With r²SCAN, we obtain for MgZr2Pd3 (P-3m1) an average QTAIM atomic volume of Mg of 5.7 Å3, an average QTAIM atomic volume of Zr of 14.2 Å3 and an average QTAIM atomic volume of Pd of 24.2 Å3. Calculations on La2ScHfAs4 (P2/m) with r²SCAN yield an interband ε2 at 0.5 eV of 2.4, an interband ε2 at 0.75 eV of 0.65, an interband ε2 at 1 eV of 0.84, an interband ε2 at 1.25 eV of 6.0, an interband ε2 at 1.5 eV of 6.8 and an interband ε2 at 2 eV of 11. With r²SCAN, we obtain for In7IrVO8 (F-43m) an electron effective mass for density of states calculations of 0.29 m₀, a CB effective density of states at room temperature of 3.8e+18 per cm³, an energy difference from the first conduction band to the next with the same spin of 0.36 eV, a hole effective mass mh* of 24 m₀, a density of states effective mass of holes of 10 m₀ and a NV (300 K) of 8.4e+20 per cm³. Calculations on C2H14N2O16P4Sc2 (P2/c) with r2SCAN+rVV10 yield a mean net atomic charge of N from Bader analysis of -1.13 e, a mean net atomic charge of H from Bader analysis of 0.43 e, a mean net atomic charge of Sc from Bader analysis of 2.22 e, a mean net atomic charge of C from Bader analysis of 0.28 e, a mean net atomic charge of P from Bader analysis of 3.89 e and a mean net atomic charge of O from Bader analysis of -1.52 e. Calculations on alpha-CsPbI3 (Pm-3m) with r2SCAN+rVV10 yield an electron effective mass for density of states calculations of 0.73 m₀, a CB effective density of states at room temperature of 1.6e+19 per cm³, a gap to the next-higher conduction band of 0.00 eV, a hole effective mass mh* of 0.15 m₀, a density of states effective mass of holes of 0.14 m₀ and a NV (300 K) of 1.3e+18 per cm³. Calculations on Mg2Hf2Ir3 (R-3m) with r²SCAN yield a DOS at EF of 0.50 per eV per atom. With r2SCAN+rVV10, we obtain for BaLa2MnSe5 (I4/mcm) an electron effective mass for density of states calculations of 0.56 m₀, a CB effective density of states at room temperature of 1e+19 per cm³, an energy difference from the first conduction band to the next with the same spin of 0.40 eV, a hole effective mass mh* of 1.6 m₀, a density of states effective mass of holes of 3.5 m₀ and a NV (300 K) of 1.7e+20 per cm³. With r2SCAN+rVV10, we obtain for BaCu2GeSe4 (P3121) a second-order elastic constant C11 of 88.1 GPa, a second-order elastic constant C12 of 33.3 GPa, a second-order elastic constant C13 of 36.7 GPa, a second-order elastic constant C33 of 93.2 GPa, a second-order elastic constant C44 of 27.2 GPa and a second-order elastic constant C14 of 0.5 GPa. Calculations on Li2SrPuCl8 (P2/m) with r2SCAN+rVV10 yield a cell volume per atom of 26.3 A^3/atom. Calculations on Mg3Ni2Ge3 (Cmcm) with r²SCAN yield an unscreened Drude plasma energy of 4.65 eV, a lowest principal unscreened plasma frequency of 4.03 eV, a lowest plasmon energy ħω_pl of 15.92 eV, a plasmonic quality factor −ε1/ε2 at 633 nm of 0.17, a solar absorptance αs (opaque) of 40 % and a visible transmittance T_vis at a film thickness of 10 nm of 29 %. With r²SCAN, we obtain for Zr5ZnSb3 (P63/mcm) a second-order elastic constant C11 of 232 GPa, a second-order elastic constant C12 of 75.6 GPa, a second-order elastic constant C13 of 59.6 GPa, a second-order elastic constant C33 of 243 GPa and a second-order elastic constant C44 of 64.9 GPa. With r²SCAN, we obtain for MnPtZn2 (Pmmn) a N_3d(EF) of Mn in states/(eV·Mn atom) of 0.31, a N_5d(EF) of Pt in states/(eV·Pt atom) of 0.17 and a N_3d(EF) of Zn in states/(eV·Zn atom) of 0.007. With r2SCAN+rVV10, we obtain for CsAgHg2Cl6 (C2/c) an E_f of -1.10 eV per atom. Calculations on LuBi(BO3)2 (R-3) with r²SCAN yield a 6p-projected electron count per Bi site in the occupied bands of 1.2, a band center ε_6p − E_VBM of occupied Bi states of -4.28 eV, a 2p-projected electron count per B site in the occupied bands of 1.0, a band center ε_2p − E_VBM of occupied B states of -4.86 eV, a 2p-projected electron count per O site in the occupied bands of 4.9 and a band center ε_2p − E_VBM of occupied O states of -3.25 eV. With r²SCAN, we obtain for CaScNi2P2 (P-3m1) a product of resistivity and electron mean free path along the least favourable axis of 571 ×10⁻¹⁶ Ω m². With r²SCAN, we obtain for MgGa2SiN4 (I-42m) a bulk/shear modulus ratio of 1.74, a P-wave velocity VP of 8.54 km/s, a transverse speed of sound of 4.87 km/s, an average speed of sound of 5.41 km/s, a T_Debye of 725 K and a minimum lattice thermal conductivity κ_min of 2.1 W/m-K. Calculations on PdO2 (Pnnm) with r²SCAN yield an electron effective mass for density of states calculations of 4.7 m₀, a CB effective density of states at room temperature of 2.6e+20 per cm³, a gap to the next-higher conduction band of 0.00 eV, a hole effective mass mh* of 1.5 m₀, a density of states effective mass of holes of 2.7 m₀ and a NV (300 K) of 1.1e+20 per cm³. With r²SCAN, we obtain for PrTm3S6 (P21/m) a G of 39.5 GPa, a Young's modulus (Y) of 102 GPa, a Poisson's ratio (μ) of 0.29, a density ρ of 6.06 g cm⁻³, a K of 80.1 GPa and a universal elastic anisotropy (AU) of 0.21. Calculations on Ca3Zn2In9 (Immm) with r²SCAN yield a DOS at EF of 0.35 per eV per atom. With r²SCAN, we obtain for Mg6Bi2PN (Fm-3m) a nearest-neighbour Mg–N distance of 2.13 Å, a nearest-neighbour Mg–P distance of 2.50 Å and a nearest-neighbour Mg–Bi distance of 3.28 Å. Calculations on Ag4Zn5Ga2 (C2/m) with r²SCAN yield a theoretical Eg of 0.00 eV. Calculations on Mn5Rh6Zn (Immm) with r²SCAN yield a cell volume per atom of 13.8 A^3/atom. Calculations on Ba2Au3SnSb4 (P-4m2) with r2SCAN+rVV10 yield a plasma energy ħω_p of 4.21 eV, a square root of the mean-square Fermi velocity of 8.15 ×10⁵ m/s, a λ × ρ0 of 25.7 ×10⁻¹⁶ Ω m², a smallest intraband plasma frequency of 1.08 eV, a largest principal plasma frequency of 5.10 eV and a product of resistivity and electron mean free path along the most favourable axis of 18.0 ×10⁻¹⁶ Ω m². Calculations on ordered Zn7Ga0.5Al0.5 (P4/mmm) with r²SCAN yield a cell volume per atom of 14.7 A^3/atom. Calculations on Mn5Ga3 (Cmmm) with r²SCAN yield a magnetic moment per atom of 0.00 μB per atom. Calculations on Ag8Al3 (C2/m) with r²SCAN yield a mean net atomic charge of Ag from Bader analysis of -0.39 e and a mean net atomic charge of Al from Bader analysis of 1.04 e. Calculations on Mn2OF3 (Pnma) with r2SCAN+U yield an E_f of -2.62 eV per atom. Calculations on CrNb4C2S4 (P2/m) with r²SCAN yield a magnetic moment per atom of 0.00 μB per atom. With r2SCAN+U+rVV10 shifted to the HSE06 gap, we obtain for CsSn2VBr8 (P-1) a theoretical absorption threshold measured from the band-gap energy of 0.17 eV, an energy at which direct absorption first reaches 10 per micrometre of 4.29 eV, a direct absorption coefficient at 589 nm of 5.8 per μm and a theoretical maximum power conversion efficiency of a 0.5 μm thick solar cell from direct absorption of 17.0 %. Calculations on RuNb3S6 (P6322) with r²SCAN yield an E_f of -1.19 eV per atom. With HSE06, we obtain for KVOBr4 (C2) a theoretical Eg of 1.89 eV. With r²SCAN, we obtain for YAgGe2 (P4/mmm) an average QTAIM atomic volume of Y of 14.9 Å3, an average QTAIM atomic volume of Ag of 20.1 Å3 and an average QTAIM atomic volume of Ge of 22.2 Å3.